Calculated properties

Task: estimate the r²SCAN molecular dynamics result for the recoil ejection of NH3 from the surface of aminated monoclinic HfO2(001), with 3.8 bridging NH2 and 3.8 bridging OH per nm², then modified (added HF: 5.7 per nm²) (kick along the outward normal to the group NH3 as a whole, which has no covalent bonds to the surface and whose N lies 0.73 Å below the highest atom, 1.06 nm² cell at 0 K, one trajectory after a recoil of 0.6074 eV).
Answer: largest force drawing NH3 back toward the surface 0.39 eV/Å, upward displacement of the NH3 at maximum restoring force 0.59 Å, off-normal angle of the NH3 trajectory as it gets clear of the surface 14 °, in-plane centre-of-mass kinetic energy of the NH3 group as it comes free 0.01 eV, rovibrational kinetic energy of NH3 as it clears the surface 0.01 eV and instantaneous kinetic energy of the substrate atoms as the NH3 breaks clear 0.02 eV